DFT results

Formula & Space group & Theory & Im ε_inter at ħω = 0.5 eV & Im ε_inter at ħω = 0.75 eV & Im ε_inter at ħω = 1 eV & Im ε_inter at ħω = 1.25 eV & Im ε_inter at ħω = 1.5 eV & Im ε_inter at ħω = 2 eV \\
\hline
AgCu3Ca2P4 & P-4m2 & r2SCAN meta-GGA & 53 & 19 & 13 & 12 & 6.4 & 4.5 \\
RuRhO4 & Cmmm & r2SCAN meta-GGA & 34 & 32 & 23 & 17 & 14 & 6.1 \\